Calculated properties

HSE06 run on VZn2CdGa3 in C2/m (remark: doubtful: the cell and its end members may not have kept one structure) finished: energy of mixing from VZn3Ga3 and VCd3Ga3 in the R-3m structure = 12.55 meV/atom
PET-MAD-S 1.6 (machine-learned potential) run on VZnCd₂Ga₃ in No. 12 (remark: doubtful: the cell and its end members may not have kept one structure) finished: energy of mixing from VZn3Ga3 and VCd3Ga3 in the R-3m structure = 15.10 meV/atom